{"formula": "Al8Y3La", "sg": "P-4m2", "xc": "PBE", "a-axis lattice constant [Å]": 5.616, "cell parameter along the c axis [Å]": 7.954}
{"formula": "Al4GaInB2P8", "sg": "Pm", "xc": "PBE", "atomic volume [Å³ per atom]": 18.9}
{"formula": "CuP2", "sg": "P21/c", "case": "(110) surface, 7.1 Å film", "xc": "r2SCAN", "surface energy [J m⁻²]": 0.80}
{"formula": "gamma-brass Zn11Co2", "case": "neutral Zn vacancy (site 2 of 3), 26-atom cell", "xc": "PBEsol", "DOS near E_F (about ±0.4 eV) [states/eV per atom]": 0.480, "degree of spin polarisation around E_F [%]": -17.58, "total magnetic moment per cell [μB]": 1.601, "largest atomic spin magnetic moment [μB]": 0.460}
{"formula": "rock salt ZnO(1 1 0) surface", "sg": "Fm-3m", "case": "9.0 Å film", "xc": "rigid-ion Morse (force field)", "surface energy [J m⁻²]": 1.94}
{"formula": "GaCuSSe(0 1 0) surface", "sg": "Cc", "case": "7.7 Å film", "xc": "LDA", "remark": "doubtful: it includes the strain energy of another functional's geometry", "surface energy [J m⁻²]": 0.59}
{"formula": "calcite CaCO3", "case": "neutral C vacancy, 30-atom cell, from the pure elements", "xc": "PBEsol", "formation energy [eV]": 6.66}
{"formula": "C1b CoMnSb(1 1 0) surface", "case": "10.3 Å film", "xc": "PBE", "net magnetization [μ_B/atom]": 1.01}
{"formula": "cubic SrF2", "xc": "PBEsol", "enthalpy of formation [eV/atom]": -4.11, "expt.": "formation enthalpy -1216.3 kJ/mol (298 K)"}
{"formula": "Ta6CN2", "sg": "P312", "case": "neutral N vacancy (site 2 of 2), 27-atom cell, from the pure elements", "xc": "PBEsol", "formation energy [eV]": 3.92}
{"formula": "PtSeS", "sg": "P3m1", "case": "neutral Pt vacancy (next to 6 S), 36-atom cell", "xc": "vdW-DF-cx", "DOS near E_F (about ±0.4 eV) [states/eV per atom]": 0.341}
{"formula": "Al2O3", "sg": "R-3", "case": "(11-20) surface, 9.6 Å film", "xc": "r2SCAN+D4", "IP [eV]": 7.64}
{"formula": "cubic CsO4Cl", "sg": "F-43m", "case": "(110) surface, 11.4 Å film", "xc": "PBE+D3(BJ)", "remark": "doubtful: the cells may differ in a second way, such as a distortion that only some of them made, so their differences needn't come from the stated change", "surface energy [J m⁻²]": 0.24}
{"formula": "tetragonal SiS2(1 1 0) surface", "case": "8.0 Å film", "xc": "PBE+D3(BJ)", "E_vac − E_CBM [eV]": 4.40}
{"formula": "Au2Sr(11-20) surface", "sg": "P6/mmm", "case": "12.0 Å film", "xc": "PBE", "surface energy [J m⁻²]": 0.69}
{"formula": "Ga2AlAs3", "sg": "Imm2", "xc": "r2SCAN+D3(BJ)", "computed minimum direct energy gap [eV]": 1.149}
{"formula": "Al6GaAs7", "sg": "Cm", "case": "neutral As vacancy (site 3 of 7), 42-atom cell, from the pure elements", "xc": "PET-OMat-S (machine-learned potential)", "formation energy [eV]": 3.08}
{"formula": "PtSnS4", "sg": "P3m1", "case": "substitutional N impurity at the S site (site 2 of 4), 6.25% N", "xc": "PBE+D3(BJ)", "computed maximum gap around the Fermi energy [eV]": 0.597, "computed electronic gap between occupied and empty levels [eV]": 0.000}
{"formula": "In4Te2SeS", "sg": "Cm", "xc": "PBE+D3(BJ)", "enthalpy of formation [eV/atom]": -0.38}
{"formula": "ordered WS1.5Se0.5", "sg": "Pm", "case": "2D form, 1 layer", "xc": "HSE06@PBE", "remark": "doubtful", "IP [eV]": 5.50}
{"formula": "SnSi2GeO8", "sg": "P-1", "xc": "SevenNet-0 (machine-learned potential)", "enthalpy of formation [eV/atom]": -2.08}
{"formula": "PtSnSSe3", "sg": "P3m1", "case": "substitutional N impurity at the S site, 1 in 4", "xc": "PBE+D3(BJ)", "DOS near E_F (about ±0.4 eV) [states/eV per atom]": 0.183}
{"formula": "ZrTiSiGe", "sg": "P21/m", "case": "(001) surface, 13.6 Å film", "xc": "PBEsol", "mean nearest-neighbour distance [Å]": 2.550, "distance between the top and bottom atomic planes of the slab [Å]": 12.18, "minimum interatomic distance [Å]": 2.475}
{"formula": "AlAgTe2(11-20) surface", "sg": "P3m1", "case": "8.8 Å film", "xc": "PBEsol", "IP [eV]": 5.30}